Simulation summary

PBEsol on r2SCAN+rVV10 geometries gives a shorted capacitor of wurtzite AlN (0001) between RuAl(110) electrodes (8 cation planes thick, CsCl-type RuAl strained to fit the film, abrupt single-domain model, polarized from bottom to top, with one N vacancy in the outermost layer at the bottom interface, one per 83 Å², neutral cell) (remark: not checked against measurements; the electrode is strained by up to 6.2%; an electrode reconstructed) a vacancy formation energy E_f (N2 reference at 0 K, no correction) of 2.12 eV.